Simulation summary

r²SCAN+rVV10 predicts that the reaction O-W(NtBu)2(NMe2)* + H → O-W(NtBu)2(NMeCH2)* + H2 (hydrogen abstraction by a radical; following O-H* + W(NtBu)2(NMe2)2 → O-W(NtBu)2(NMe2)* + HNMe2; the grafted W is bonded to one O of the surface) on α-cristobalite SiO2(101) with 4.9 single silanols per nm² (1.63 nm² cell) has a zero-point correction to the barrier height measured from the adsorbed reactants of -0.08 eV, a ZPE contribution to the barrier height measured from the separated reactants of -0.07 eV and a ΔE<sub>ZPE</sub> of reaction, separated products minus separated reactants of -0.10 eV. r²SCAN+rVV10 gives MoS2 [P63/mmc] (2H polytype, in shear on (0001) along [2-1-10], other stresses relaxed) a normal strain ε<sub>n</sub> across the shear plane at γ = 8.8% of 1.2 % and a normal strain ε<sub>n</sub> across the shear plane at γ = 10.5% of 1.5 %. r²SCAN predicts that a hydroxyl's O at interstitial H (charge +1) in InGaZnO<sub>4</sub> (amorphous) (remark: such values missed their lab check; a learned potential made the glass; some sites aren't minima in HSE06; some sites include a lasting rearrangement of the glass) has a ¹⁷O NMR quadrupolar coupling magnitude abs(C_Q), averaged over 66 sites of 5.61 MHz, a smallest absolute ¹⁷O NQCC (C_Q) of 66 oxygen sites of 3.66 MHz, a maximum magnitude of the ¹⁷O quadrupolar coupling constant C_Q over 66 sites of 7.81 MHz and a ¹⁷O NQCC (C_Q) magnitude scatter (1σ, N = 66 sites) of 0.94 MHz. transition-state theory on r²SCAN+rVV10 predicts that H_1 on clean NiAl(110) (remark: this method missed its lab check on barriers) has a hopping rate per path in the second easiest direction at 25 °C of 1.4 s⁻¹, a hopping rate per path in the second easiest direction at 100 °C of 570 s⁻¹, a hopping rate per path in the second easiest direction at 250 °C of 540000 s⁻¹ and a hopping rate per path in the second easiest direction at 400 °C of 2.5e+07 s⁻¹. LAK on r²SCAN geometries gives an In atom (bonded to 5 O at 2.07 to 2.24 Å) in non-crystalline In-Ga oxide of metal composition In:Ga = 2:1 (defect-free, melt-quenched sample 4) (remark: such values missed their lab check, which had only other elements; a learned potential made the glass) a nuclear quadrupole interaction constant C_Q(¹¹⁵In) of 275 MHz. HSE predicts that interstitial O in the near-interface region of the HfO<sub>2</sub>/GaN(0001) system (0.3 Å into the GaN from interface 1, the Ga face, (0001), of GaN against HfO2, bonded to 1 Ga + 1 N at charge 0, bonded to 1 Ga + 2 Hf at charge -2, Fermi level at the VBM of GaN, against O2 molecules) (remark: one site in one model; not checked against measurements) has a formation energy of the 0 charge state of 0.57 eV. r²SCAN on r²SCAN+rVV10 geometries gives the (010) 180° domain wall in orthorhombic Pca21 Hf<sub>0.750</sub>Ti<sub>0.250</sub>O<sub>2</sub> (tetragonal order parameter reversed, polar layers in phase, local symmetry Pbca, one randomly generated arrangement with 168 sites) (remark: not checked against measurements) a γ<sub>DW</sub> of 10 mJ/m². HSE06 on r²SCAN+rVV10 geometries predicts that layered hexagonal ZnO co-doped with 4.17 cat% Na and 4.17 cat% Y, held flat (zero pressure, one Zn<sub>44</sub>Na<sub>2</sub>Y<sub>2</sub>O<sub>48</sub> SQS) (remark: this method missed its lab check) has a calculated energy band gap (counting any defect levels) of 2.68 eV. harmonic transition-state theory on RPBE//rev-vdW-DF2 predicts that the reaction HCHO* → HCO* + H* on Ru(0001) precovered with 5.9 CH3 per nm² (1.02 nm² cell) (remark: any barrier to entering the layer is left out) has a log10 of the probability of reaction per impinging gas molecule at 300 °C, provided the layer does not block it of -2.8. HISS predicts that Se on the O site (Se<sub>O</sub>) in m-zirconium dioxide (on O bonded to 4 Zr at 2.21 Å on average, magnetization 0 μB per cell at charge +6 and 1 μB per cell at charge +5, not the lowest-energy form at charge +6) (remark: it has rearranged away from the named sites; one charge is never the lowest (negative U); an unsure charge correction; such values missed their lab check) has a vertical photoluminescence energy for electron capture at charge +6 of 1.40 eV. harmonic transition-state theory on RPBE//rev-vdW-DF2 predicts that the reaction SiCl2* → SiCl* + Cl* on Si-terminated Mo5Si3(110) has a lg(k<sub>fwd</sub>/s⁻¹) at 200 °C of 3.2, a lg(k<sub>fwd</sub>/s⁻¹) at 300 °C of 4.8, a lg(k<sub>fwd</sub>/s⁻¹) at 400 °C of 6.0, a common logarithm of the rate constant of the back reaction in s⁻¹ per site, at 300 °C and unit coverages of 3.1 and a reactive sticking coefficient at 300 °C (log10) of 0.0. r²SCAN ΔSCF on r²SCAN+rVV10 geometries predicts that a C atom (in a molecule with no bond to the surface; bonded to O and Co; one of 6 alike) of intact adsorbed dicobalt hexacarbonyl tert-butylacetylene on hydroxylated α-Al<sub>2</sub>O<sub>3</sub>(0001) surface with 15.3 bridging OH groups per nm² (surface concentration Γ = 0.73 nm⁻²) (remark: its lab check passed, but had no case like this; less sure, as electrons probably drifted into a level that the hole pulls down) has a binding energy E<sub>b</sub> of the carbon 1s level with respect to the vacuum level of the surface without adsorbates (calibrated to one measured line) of 292.30 eV. LAK on r²SCAN geometries gives an O atom (bonded to 2 In and 2 Ga; 3.55 Å from the defect) at interstitial H (charge +1; as a hydroxyl; nearest metals In at 2.7 Å, In at 2.7 Å, In at 2.8 Å, Ga at 3.0 Å and Ga at 3.4 Å) in non-crystalline In-Ga oxide of metal composition In:Ga = 1:1 (remark: such values missed their lab check; a learned potential made the glass) an oxygen-17 quadrupolar coupling C_Q of 3.16 MHz. r²SCAN on HSE06 geometries gives Os on the Hf site (Os<sub>Hf</sub>) in baddeleyite-type hafnia (charge 0, spin 1, about C1 symmetry, nucleus: O with 1 Os at 2.01 Å and 2 Hf at 2.11 to 2.16 Å, 2.01 Å from the atom with the most spin) (remark: in a test radical the isotropic part was over 25% off the all-electron value) a ¹⁷O Fermi contact term of -5.89 MHz and an A<sub>dip</sub>(¹⁷O) (A∥ = A<sub>iso</sub> + 2A_dip) of -6.30 MHz. harmonic transition-state theory on rev-vdW-DF2 gives AlH(CH<sub>3</sub>)<sub>2</sub>* → AlH(CH<sub>3</sub>)* + CH<sub>3</sub>* on the (110) face of CoAl, Al/Co-terminated, with 6.6 Cl nm⁻² preadsorbed (slab cell with a surface area of 0.91 nm²) (remark: this method missed its lab check on clean surfaces' barriers; a bond is so stretched that an adsorbate may be little more than its pieces; an adsorbed state may be short-lived; the barrier may be too high, as the path starts above the reactants' lowest state; further bonds break past the saddle) a common logarithm of the rate constant of the back reaction in s⁻¹ per site, at 300 °C and unit coverages of 7.0. ωB97M-V/SMD//B3LYP-D4 gives the B-O bond-breaking step in the etching of borosilicate glass by aqueous H<sub>3</sub>PO<sub>4</sub> + H<sub>3</sub>O⁺ (cluster model B(OH)F-OSi(OH)<sub>3</sub>) (associative mechanism, 3 additional explicit waters, preformed etchant complex at 1 mol/L) (remark: this method missed its lab check) a free energy of the pre-reaction complex with respect to the isolated reactants at 25 °C of 24.1 kJ mol⁻¹, a Gibbs free energy of the first transition state (B-O bond formation) relative to the separated reactants at 25 °C of 39.4 kJ mol⁻¹, a ΔG of the adduct intermediate with respect to the separate reactants at 25 °C of 22.1 kJ mol⁻¹, a free-energy change from the separated reactants to the second transition state (B–O bond scission accompanied by hydrogen transfer) at 25 °C of 53.0 kJ mol⁻¹ and a ΔG(separated reactants → product complex) at 25 °C of 34.3 kJ mol⁻¹. r²SCAN predicts that S on O's site next to a vacancy of Zn in wurtzite ZnO [P63mc] (in its lowest form at each charge) (remark: not checked against measurements) has a min eig(P<sub>ij</sub>), elastic dipole tensor, q = -2, E<sub>F</sub> − E<sub>VBM</sub> = 0 (positive for expansion) of 4.5 eV, a P<sub>2</sub> (principal elastic dipole components ordered P<sub>1</sub> ≤ P<sub>2</sub> ≤ P<sub>3</sub>, positive = expansive), q = -2, E<sub>F</sub> = E<sub>VBM</sub> of 5.5 eV and a highest principal component of the elastic dipole tensor, P<sub>max</sub> (charge state -2, Fermi level at the valence band maximum, positive for expansion of the host) of 6.1 eV. DD-PBE0 on HSE06 geometries predicts that vanadium (V, which isn't a vacancy) on Si's site in Si2N2O [Cmc21] (charge -2, spin 3/2, about C1 symmetry, nucleus: Si with 1 O at 1.65 Å and 3 N at 1.65 to 1.76 Å, 2.99 Å from the atom with the most spin) (remark: the isotropic part lacks core polarization) has a ²⁹Si Fermi contact term of -7.95 MHz and an anisotropic ²⁹Si hyperfine constant b (A∥ = a + 2b) of -0.36 MHz. LAK on r²SCAN geometries predicts that an O atom (bonded to 4 In at 2.09 to 2.27 Å) (the higher in coupling of 2 such) in In<sub>2</sub>O<sub>3</sub> (amorphous) (defect-free, melt-quenched sample 7) (remark: such values missed their lab check; a learned potential made the glass) has an oxygen-17 quadrupolar coupling C_Q of 3.95 MHz. rev-vdW-DF2 gives an ordered monolayer of the sulfonic acid C4H10O3S (R-SO3H → RSO3* + ½ H2, R = butyl) on bare Cu(100) surface (coverage 5.26 molecules nm⁻², 2 per surface cell) (remark: this kind of calculation missed its lab check; such changes were mostly too negative) a ΔΦ of -0.58 eV. RPBE ΔSCF on r²SCAN+rVV10 geometries gives a C atom (in C5HF6O2; bonded to 3 F and C; one of 2 alike) of reacted hexafluoroacetylacetone (enol) (split into C5HF6O2 (on Ta) and H (on Ta)) on bare θ-TaN(0001), ending in Ta (coverage 1.12 per nm²) (remark: its lab check passed, but had no case like this; the surface is metastable, as it has a lower form; other products may be lower) a C 1s BE (vs. E<sub>F</sub>, one-point calibration to experiment) of 291.24 eV. HSE gives N on the O site complexed with N on the O site (N<sub>O</sub>–N<sub>O</sub>) in A-type lanthana (charge -1, spin 1/2, on the O site with 6 La at a mean 2.73 Å and the O site with 4 La at a mean 2.39 Å, about Cs symmetry, nucleus: La with 6 O at 2.35 to 2.74 Å and 1 N at 2.74 Å, 2.74 Å from the atom with the most spin, mean of 2 alike) (remark: this charge is never the stable one) an integrated spin magnetization in the atom's Voronoi volume of 0.012 electrons, a s-projected spin magnetization within the atom's PAW sphere of 0.001 electrons, a spin-up minus spin-down p occupation in the atom's PAW sphere of 0.005 electrons, an integrated d spin density inside the atomic PAW sphere of 0.001 electrons and a f-orbital spin population in the atom's PAW sphere of 0.003 electrons. HSE06 ΔSCF on r²SCAN+rVV10 geometries predicts that a C atom (in C8H13Pt; bonded to 3 H and C) of reacted Pt(MeCp)Me3 (split into C8H13Pt (on Ge) and CH3 (on Ge)) on bare Ge(100), with buckled dimers (p(2×2)) (coverage 0.78 per nm²) (remark: its lab check passed, but had no case like this; other products may be lower) has a binding energy E<sub>b</sub> of the carbon 1s level with respect to the vacuum level of the surface without adsorbates (calibrated to one measured line) of 290.34 eV. rev-vdW-DF2 gives the reaction Ni(CH2CHCH2)(Cp)* → Ni(cyclo[CCHCHCHCH])(CH2CHCH2)* + H* on Ni-terminated δ-Ni2Si(100) (axes b < a < c) precovered with 7.6 H per nm² (slab cell with a surface area of 1.05 nm²) (remark: this method missed its lab check on clean surfaces' barriers; the layer rearranges into a higher form than its reference, and a lower one may exist; an adsorbate's ring lies on the surface, and has nearly left its metal; DFT didn't follow the whole path) a barrier height from the adsorbed reactant to the transition state of 1.29 eV. DD-PBE0 on HSE06 geometries predicts that Ga on the Sn site complexed with Zn on the Sn site (Ga<sub>Sn</sub>–Zn<sub>Sn</sub>) in rutile tin dioxide (charge -2, spin 1/2, about Cs symmetry, nucleus: Sn with 6 O at 1.99 to 2.14 Å, 2.14 Å from the atom with the most spin) (remark: the isotropic part lacks core polarization) has a Fermi contact term of the ¹¹⁹Sn hyperfine interaction of 166 MHz and an anisotropic ¹¹⁹Sn hyperfine coupling constant b (A∥ = a + 2b) of 7.86 MHz. rev-vdW-DF2 gives the reaction MoBr2* → MoBr* + Br* on Si-terminated tetragonal MoSi2(112) precovered with 12.1 O per nm² (1.24 nm² cell) (remark: this method puts whole depositions too far uphill; the surface itself rearranges; a bond is so stretched that an adsorbate may be little more than its pieces; the layer rearranges into a higher form than its reference, and a lower one may exist; the layer has a lower arrangement that the search missed; may include a further rebuilding of the surface) a ΔE of reaction with adsorbates at infinite separation of -0.28 eV. HSE06-D3(BJ)//r²SCAN+rVV10 with a ωB97M-V cluster correction gives the etch step (*Si)2(*SiI)SiI + H2O(g) → (*Si)2SiI(OH) + *SiHI (H2O breaking the Si-Si dimer bond) on Si(100)(2×1) with two I atoms per dimer (one on each Si) (A<sub>cell</sub> = 1.18 nm²) (remark: not checked against measurements; includes the strain of a crowded layer) a reactant adsorption energy (negative if bound) of -0.17 eV and a ΔE (separated reactants → product) of 0.55 eV. r²SCAN on r²SCAN+rVV10 geometries gives a freestanding ZrO<sub>2</sub> membrane with (100) faces and 6 cation layers, derived from the polar oIII polymorph (Pca2_1) (Ps ∥ c, clean 1×2 surface supercell, 1 La_Zr and 1 F_O per 51 Å² cell, placed in cation layer 2) (remark: not checked against measurements) a La incorporation energy from hexagonal La<sub>2</sub>O<sub>3</sub> and HF with monoclinic ZrO<sub>2</sub> and H<sub>2</sub>O formed of -0.723 eV per La and a doping-induced shift of the dopant-side vacuum level relative to the far-side vacuum level of 0.55 eV. LAK on r²SCAN geometries predicts that an O atom (bonded to 3 In; to 3 In and 1 Zn without the defect; 2.77 Å from the defect) at two interstitial H from a split H2 (charge 0; as one H on metal and a hydroxyl; the metals nearest to either H are In at 1.8 Å, In at 2.6 Å, In at 2.6 Å, In at 2.6 Å and In at 2.7 Å) in amorphous phase of In-Ga-Zn-O with 4:1:1 cation stoichiometry (remark: such values missed their lab check; a learned potential made the glass) has an oxygen-17 quadrupolar coupling C_Q of 4.61 MHz. optB86b-vdW predicts that a ZrSe<sub>2</sub>-supported ZrSSe layer (S-Zr-Se bottom to top) under the AbC AbC → AbC BcA sliding transition (registry given bottom first, anions in caps, strained to a shared lattice constant a) (remark: not checked against measurements; sensitive to the choice of valence shells) has an interlayer binding energy in AbC AbC stacking of 22.43 meV/Å^2, a sliding barrier relative to AbC AbC stacking of 33.65 meV per unit cell, an areal energy barrier to sliding, leaving the AbC AbC stacking configuration of 2.786 meV/Å^2, an interlayer slip barrier from AbC BcA stacking of 2.46 meV per unit cell and a peak interlayer shear stress (AbC AbC start) of 490 MPa. HSE predicts that an interstitial O atom close to the interface between SiO<sub>2</sub> and 4H-SiC(11-20) (located 0.4 Å inside the amorphous SiO<sub>2</sub> layer from interface 2, coordinated by 1 C + 2 Si at charge 0 and by 2 Si at charge -2) (remark: one site in one model; its rebonding leaves an atom further out short of a bond; its depth differs with its charge; this method missed its lab check) has a Fermi level above the amorphous SiO<sub>2</sub> VBM at which charge states -1 and -2 have equal formation energy of 4.06 eV and a CTL (-1/-2) depth below the a-SiO<sub>2</sub> CBM of 3.42 eV. harmonic transition-state theory on r²SCAN+rVV10//rev-vdW-DF2 gives the reaction SiH3N(CH3)2* → SiH2N(CH3)2* + H* on Si-terminated IrSi(011) (axes b < a < c) precovered with 5.1 F per nm² (1.57 nm² cell) (remark: the same calculation in rev-vdW-DF2 missed its lab check on clean surfaces' barriers; it may split as it lands; only an estimate, as no saddle converged; may be too fast, as any rise to the separated fragments isn't counted) a lg(k<sub>fwd</sub>/s⁻¹) at 200 °C of 11.2, a lg(k<sub>fwd</sub>/s⁻¹) at 300 °C of 11.4 and a lg(k<sub>fwd</sub>/s⁻¹) at 400 °C of 11.6.